First-principles data

Calculations on Nb2ScSi2 in P4/mbm, No. 127 with DFT (PBEsol) yield a density of states within about 0.2 eV of the Fermi energy of 0.458 states/eV per atom, a G_H of 121.0 GPa, an E_VRH of 292.5 GPa, a second-order elastic constant C11 of 330.3 GPa, a second-order elastic constant C12 of 71.10 GPa and a second-order elastic constant C13 of 103.0 GPa. Calculations on a neutral Mn monovacancy in NiMnCaP2 in I-4m2, No. 119 (25-atom supercell) with DFT (PBEsol) yield an average outward breathing displacement of the defect's nearest neighbours of -0.013 angstrom and a maximum atomic displacement in the host lattice of 0.051 angstrom. With HISS, we obtain for a (110)-oriented Ni2PdPtFe2 surface in P4/mmm, No. 123 (11.1 Å thick film) (remark: doubtful: it includes the strain energy of another functional's geometry) a surface formation energy of 1.4 J/m². Calculations on Mo6SrSe8 in R-3, No. 148 with optPBE-vdW yield a density of states within about 0.4 eV of the Fermi energy of 0.401 states/eV per atom. With HSE06 hybrid DFT, we obtain for substitutional Bi on the Pb site in CdPb2S2Se in I4/mmm, No. 139 (1 in every 10 substituted) a substitution energy E_sub of 1.2 eV. Calculations on the (100) surface of RbNa2NiO2 in I4/mmm (9.3 Å film) with HISS yield a magnetic moment of 0.2 Bohr magnetons per atom. With HSE06 hybrid DFT, we obtain for Sn2BeMgP4 in I-4, No. 82 a bulk modulus K of 72 GPa. With SevenNet-0 (machine-learned potential), we obtain for Ni2Co3 in R-3m, No. 166 a ΔH_f of 0.0 eV atom⁻¹.